Computed values

NbW2MoSe8 in P3m1 by r2SCAN+rVV10 -> bulk modulus 51 GPa
Cu$_{3}$Ni$_{2}$Co$_{2}$ in No. 44, uniaxial strain ε = -0.5% along [001] by GGA-PBEsol -> net magnetic moment 0.6 μB/atom
PdUSb in No. 194 by PBEsol+SOC -> calculated band gap 0.0 eV; vs measured: band gap 0 eV (CaIn2 type, a metal, no gap)
BaCaHf2O6 in P4/mmm by SevenNet-0 (machine-learned potential) -> volume 14 Å³/atom
AlSrB$_{2}$O$_{6}$ in No. 148, external pressure of 4 GPa by LDA -> density of states within about 0.2 eV of the Fermi level 0.820 states/eV per atom
In$_{2}$SnSe$_{4}$ in No. 160, R3m site ordering, fraction of unlike pairs = 30% by r2SCAN+rVV10 -> volume 26 Å³/atom
Fe$_{5}$Mo in No. 189 by optB88-vdW (remark: doubtful: it includes the strain energy of another functional's geometry) -> formation energy 0.1 eV/atom
Sn$_{4}$Ni$_{2}$Co in No. 166 by MACE-MPA-0 (machine-learned potential) -> formation energy -0.1 eV/atom
C$_{6}$H$_{10}$S$_{2}$ in No. 14, -0.75% isotropic strain within the (001) plane by rVV10 -> hole mass (harmonic mean over directions) 1.270 m_e, energy relative to the unstrained cell 0.118 meV/atom, mean in-plane stress, positive in tension -0.172 GPa
NaAg3HfTe4 in P-43m, +2.4% uniaxial strain along [001] by SevenNet-0 (machine-learned potential) -> energy relative to the unstrained cell 0.925 meV/atom, uniaxial stress, positive in tension 0.377 GPa
Zn$_{4}$NaAs$_{3}$ in No. 166, ε = +1.6% along [11$\bar{2}$0], all other strain components zero by PET-OMat-S (machine-learned potential) -> energy relative to the unstrained cell 1.457 meV/atom, uniaxial stress, positive in tension 1.367 GPa
WTa$_{2}$N$_{3}$ in No. 143, (0001)-plane biaxial strain: -4.5%, cell clamped out of plane by r2SCAN+rVV10 -> density of states within about 0.4 eV of the Fermi level 0.358 states/eV per atom
PAuF$_{6}$ in No. 225 by r²SCAN (remark: doubtful) -> hole mass (harmonic mean over directions) 4.456 m_e
Mo$_{7}$Ni in No. 123 by EAM (force field) -> lowest optical phonon at the zone centre (negative if imaginary) 148.8 cm⁻¹
In$_{12}$Cu$_{2}$LaSr in No. 139 by PET-OMAD-S (machine-learned potential) (remark: without LO-TO splitting) -> highest zone-center phonon frequency 189 cm-1
CoMg$_{2}$As$_{2}$O$_{8}$ in No. 2 by GGA-PBEsol -> density 4.061 g/cm³, mean distance to the nearest neighbour 1.769 Å, lattice constant a 5.130 Å, lattice constant b 5.299 Å, lattice constant c 6.640 Å, mean distance from the Co site to its 4 nearest neighbours 1.992 Å
1T-Nb$_{2}$CS$_{2}$ in No. 164, [1$\bar{1}$00], [0001] shear strain component = +2.25% by PBEsol+DMFT -> largest lasting moment of a d shell in the paramagnet 0.052 μB, largest instantaneous moment of a d shell 1.660 μB, mass enhancement of the quasiparticles 1.049
CuPt$_{5}$ in No. 65 by LDA (remark: doubtful: it includes the strain energy of another functional's geometry) -> formation energy -0.1 eV/atom
NiAs-type AlAs in P63/mmc, +2% biaxial strain in the (0001) plane by GFN1-xTB (tight binding) (remark: doubtful: it relaxed to a cell whose proportions differ from the given one's by over 8%) -> energy relative to the unstrained cell 5.829 meV/atom, mean in-plane stress, positive in tension 2.868 GPa
Co$_{4}$IrTi in No. 216 by WC -> density of states within about 0.2 eV of the Fermi level 1.251 states/eV per atom, spin polarisation near the Fermi level -57.01 %, largest spin moment on one atom 1.476 μB
RhK$_{2}$CsO$_{2}$ in No. 139, +1% isotropic strain within the (001) plane by HSE06 -> strain normal to the (001) plane -0.781 %
ZnPbS$_{2}$ in No. 122 by r2SCANh -> calculated band gap 2.0 eV
AlGa$_{2}$N$_{2}$P in No. 186 by HSEsol -> density of states within about 0.4 eV of the Fermi level 0.035 states/eV per atom
HfCdF$_{6}$ in No. 147 by BEEF-vdW -> hole mass (harmonic mean over directions) 3.345 m_e